Computed values

WPt2S6 (space group C2/m, No. 12) / r2SCAN (remark: doubtful: it includes the strain energy of another functional's geometry) / formation energy -0.4 eV/atom
AlSiTe (space group R-3m, No. 166) / r²SCAN+rVV10 / lowest optical phonon at the zone centre (negative if imaginary) 45.53 cm⁻¹ / mean lattice thermal conductivity at 300 K 21.20 W/(m K) / lattice thermal conductivity across the c axis at 300 K 30.75 W/(m K) / mean lattice thermal conductivity at 300 K with a single isotope of each element 23.68 W/(m K)
L12 MnNi3, ε_[001] = +1%, uniaxial / r2SCAN / density 8.563 g/cm³ / mean distance to the nearest neighbour 2.500 Å / shortest distance from Ni to its first shell of neighbours 2.500 Å / longest distance from Ni to its first shell of neighbours 2.517 Å / mean transverse strain -0.346 %
Na2PbGeCl6 (space group R3) / PBEsol / formation energy -1.3 eV/atom
AlGe3C3N (space group Pm, No. 6) / PET-OMat-S (machine-learned potential) / bulk modulus 165 GPa
ZrCu2Ga (space group Fm-3m, No. 225) / r2SCAN / formation energy -0.3 eV/atom
ordered Cd0.5Zn0.5S (space group R3m, No. 160), +4.5% shear deformation between [0001] and [11-20] / PBEsol / computed smallest direct gap 1.214 eV
Ba2Ag5LaSe5S (space group Cm, No. 8) / PBEsol / computed band gap 1.1 eV